r²SCAN predicts that a Sc substitutional on Zn in ordered ZnSe0.25S0.75 (P-43m, cubic) (ordered alloy) has a distance from the Sc atom to its nearest neighbour, S (charge 0) of 2.52 Å and a displacement of the Sc atom from the lattice site (charge 0) of 0.11 Å.